Computed values

We ran PBE0-D3(BJ) on r2SCAN+rVV10 geometries on the reaction Si-N + H2 → Si-H + H-N of one molecule with one Si-N bond in amorphous Si46N32C26H28 (SiCN:H, [H] = 21 at.%) (at one 1.84 Å bond picked for a low product, with the attacked Si bonded to 1 N and 3 C, and the leaving N to 3 Si at angles of 84° and 132° to the bond) (remark: barely checked against measurements; the glass is a bond-switching model; this glass's gap and easiest reactions may be those of defects; probably about 0.2 eV too low, to judge by coupled cluster on molecules) and found that its saddle-point energy (isolated molecule + pristine glass taken as zero) is 1.18 eV and its barrier to reaction from the molecule's energetically most favourable state beside the bond is 1.30 eV.
When the etch step (*N)2SiF2 + HF(g) + HF(g) → (*N)SiF3 + *NH + HF(g) (HF breaking the Si-N back bond, with a second HF as the proton's relay; once the site has reacted with 1 HF) on amorphous Si3N4 with 4.3 NH2 and 4.3 NH per nm² (at the Si that starts bonded to F at 1.59, F at 1.61, N at 1.73 and N at 1.75 Å, whose 1.73 Å bond breaks, 1.16 nm² cell) is calculated with rev-vdW-DF2//r2SCAN+rVV10 (remark: r2SCAN+rVV10 missed its lab check on barriers; a higher saddle may lie on the way; its edge-sharing tetrahedra may be unusually reactive; one patch of a glass that a learned potential made; one site of one small amorphous model; the surface is metastable, as it has a lower form), the transition-state energy relative to the separated reactants is -0.13 eV and the backward activation energy Ea,b (adsorbed products as reference) is 0.67 eV.